DFT results

Formula  Space group  System  Theory  Remark  Result
monoclinic ordered Na$_{1.5}$Li$_{0.5}$PbO$_{3}$  C2/m, No. 12  -  r²SCAN  -  √⟨u_a²⟩ of Na at 298 K 0.109 Å; b-axis RMS displacement of Na at 298 K 0.106 Å; r.m.s. amplitude of thermal vibration of Na along the c-axis at T = 298 K 0.100 Å; √⟨u_a²⟩ of Li at 298 K 0.146 Å; b-axis RMS displacement of Li at 298 K 0.146 Å; r.m.s. amplitude of thermal vibration of Li along the c-axis at T = 298 K 0.182 Å
orthorhombic InBi$_{3}$S$_{6}$  Cmc2$_{1}$, No. 36  -  r2SCAN + SOC  The undoped crystal's own electrons and holes change the coefficient by 10 μV/K or more up to 10¹⁸ per cm³ at 900 K, and the second set's often at heavier doping and lower temperature too. Those values hang on the gap, and on giving electrons and holes the same relaxation time. r2SCAN usually makes a gap too narrow. HSE06 gives these bands a gap of 1.46 eV  σ/τ at zero doping and T = 600 K 0.00016 ×10¹⁸ per Ω m s; σ/τ at zero doping and T = 900 K 0.011 ×10¹⁸ per Ω m s
tetragonal AlGaZnS$_{4}$  I$\bar{4}$, No. 82  -  r²SCAN  -  frequency of the highest phonon mode 481 cm-1; ω$_{LO}$,max at Γ 481 cm-1; average phonon frequency ⟨ω⟩ 248 cm-1; Debye temperature from the mean phonon frequency 476 K; largest gap in the vibrational density of states (VDOS) 42 cm-1; E$_{ZPE}$ 46.2 meV/atom
chalcopyrite CdSiSb$_{2}$  -  mobile electrons  HSE06 + SOC  -  maximum power factor divided by relaxation time at 300 K with a Seebeck coefficient magnitude of at least 100 μV/K 13 ×10¹⁰ W/(m K² s); maximum power factor divided by relaxation time at 600 K with a Seebeck coefficient magnitude of at least 100 μV/K 44 ×10¹⁰ W/(m K² s)